Calculated properties

BCaNi$_4$ in P6/mmm, no. 191
functional: MS-PBEl
average DOS within approximately ±0.4 eV of the Fermi level: 0.943 states/eV per atom